Antimony-site tin (SnSb) in trigonal PdPtSb2 (P-3m1, #164) (1 in 18) was studied in mBEEF (remark: doubtful: it includes the strain energy of another functional's geometry), where its substitutional energy equals -0.17 eV.